DFT results

Q: What does DFT-HSE06 give for K2NbSbO6 (Fm-3m)?
A: The calculated minimum vertical gap between the valence and conduction bands is 4.09 eV and the calculated E_g (with SOC) is 4.05 eV.